First-principles data

We ran r²SCAN+rVV10 on NiZnLa2S6 (space group P1, #1) (remark: the magnetic order is undecided) and found that its maximum on-site magnetic moment is 1.22 μ_B, its volume magnetization μ_0M is 0.00 T and its unsigned degree of spin polarisation at E_F is 24 %. When the (104) surface of Ni2Pd4CuAg (space group P4/mmm) is calculated with DFT (r2SCAN), the work function Φ is 4.74 eV. When VRu2O6 (space group Pc, #7) is calculated with r²SCAN+U, the ΔH_f is -1.68 eV/atom. When Mo3SnSiN5 (space group P-1, #2) is calculated with r²SCAN+rVV10, the mass per unit volume is 6.80 g/cm^3, the ΔE vs. competing phases is 70 meV per atom, the cohesive energy of the solid is 5.73 eV/atom and the DOS at the Fermi level is 0.18 per eV per atom.